Computed values

With PBE, we obtain for half-Heusler NbCoSb a lattice parameter a of 5.973 Å, a crystallographic density Dx of 8.527 g/cm^3 and an average nearest-neighbor distance of 2.586 Å. In experiments on it, a = 5.901 Å (half-Heusler, polycrystal, hot pressed at 900 C, trace Nb3Sb, X-ray diffraction) and the density is 8.853 g/cm³ (half-Heusler, polycrystal, from lattice constant, hot pressed at 1000 C, X-ray density).
With WC, we obtain for CoNi2Sn6 (space group P-3m1) (remark: doubtful: it includes the strain energy of another functional's geometry) an enthalpy of formation of -0.2 eV atom⁻¹.
Calculations on MgZn3O4 (space group P3m1) ((11-20) biaxial strain, ε = -1.2%) with PBEsol (remark: without LO-TO splitting) yield a highest phonon wavenumber at q = 0 (without LO–TO splitting) of 586 1/cm.
Calculations on NbMoSi4 (space group Cmmm) with PBE yield a density of states N(E) averaged over approximately EF ± 0.2 eV of 0.290 states/eV per atom.
With PW91, we obtain for Sc2NbVGa4Sb4 (space group C222) (remark: doubtful: it includes the strain energy of another functional's geometry) an enthalpy of formation of -0.2 eV atom⁻¹.
With PBE, we obtain for zinc blende AlP ((110) biaxial strain, ε = -1.2%) (remark: without LO-TO splitting) a highest phonon wavenumber at q = 0 (without LO–TO splitting) of 439 1/cm. Measurements on unstrained AlP (F-43m) find a zone-centre TO phonon of 54.6 meV (300 K).
Calculations on YTaSe4 (space group P-6m2) with r2SCAN+D3(BJ) yield a volume per atom of 25 Å^3/atom.
Calculations on Sn13Si3 (space group P3m1) with GFN1-xTB (tight binding) yield a C44 of 16.25 GPa.